Calculated properties

* titanium trisulfide (Cmcm): B1WC calculated bandgap energy 1.07 eV; vs experiment: TiS3 (P21/m): band gap 1.3 eV